PBEsol+D3(BJ) predicts that GaCuNa2F6 [C2/m] (constrained to the Ag2CuGaF6 lattice) has a static k value of 6.2.